Crystal & Space group & System & Method & Remark & Result \\
\hline
TiFe2Si3 & Cmmm, no. 65 & - & HSE12s & - & density of states N(E) averaged over approximately EF ± 0.2 eV 0.375 states/eV per atom \\
VTaSiC3 & P3m1, no. 156 & - & SCAN & - & density of states N(E) averaged over approximately EF ± 0.2 eV 0.428 states/eV per atom \\
ZrZn2Ga & P63/mmc, no. 194 & in the ZrCu2Ga lattice & r2SCAN & - & density of states N(E) averaged over approximately EF ± 0.2 eV 0.474 states/eV per atom \\
Sc6ZrTa & Pmm2, no. 25 & - & AM05 & - & density of states N(E) averaged over approximately EF ± 0.2 eV 1.483 states/eV per atom \\
YB2C & Pmma & - & r2SCAN & - & density of states N(E) averaged over approximately EF ± 0.2 eV 0.241 states/eV per atom \\
L12 AuCu3 & Pm-3m, no. 221 & +2.4% shear, axes [001] and [110] & vdW-DF3-opt2 & - & density of states N(E) averaged over approximately EF ± 0.2 eV 0.295 states/eV per atom; mean Fermi velocity ⟨vF⟩ 8.590 10⁵ m/s; elastic strain energy 1.076 meV atom⁻¹; shear stress σs 1.474 GPa \\
Au8Ag & I4/mmm, no. 139 & uniaxial strain ∥ [110]: +1% & HISS & doubtful & density of states N(E) averaged over approximately EF ± 0.2 eV 0.228 states/eV per atom \\
CaZn2As2 & P4/nmm, no. 129 & - & r2SCAN & doubtful & density of states N(E) averaged over approximately EF ± 0.2 eV 0.233 states/eV per atom \\